Simulation summary

AgCu2Al3 (C2, #5) by optB88-vdW -> DOS within ~0.2 eV of E_F 0.306 states/eV per atom
(100) ordered Zr0.5Ti0.5O2 surface (C2, #5), thickness t = 7.3 Å by GGA-PBE -> E_vac − E_VBM 7.6 eV
(0001) Cu2HfP2 surface (P-3m1, #164), thickness t = 18.3 Å by LDA -> calculated band gap 0.0 eV
Ru2Ir2CuAl3 (I-4m2, #119) by PET-MAD-S 1.6 (machine-learned potential) -> formation energy per atom -0.6 eV atom⁻¹